Computed values

## Au(CH4N2S)(H2O)+ + CH4N2S = Au(CH4N2S)2+ + H2O (aqueous), ligand, in any protonation state: thiourea
LC-ωPBE-D3(BJ)/SMD//B3LYP-D4 with no outer waters results
remark: the same calculation in ωB97M-V/SMD missed its lab check; the method's mean absolute error on like measurements is 8.8 log units
log10 of the complex formation constant at 25 °C: 14.5

## ligand substitution [Pd(H2O)4]²⁺ + SO4²⁻ ⇄ [Pd(SO4)(H2O)3]⁰ + H2O in aqueous medium, ligand, in any protonation state: sulfate
r2SCAN-D4/SMD//B3LYP-D4 with no outer waters results
remark: the same calculation in ωB97M-V/SMD missed its lab check; the method's mean absolute error on like measurements is 8.8 log units
log10 of the complex formation constant at 25 °C: 18.6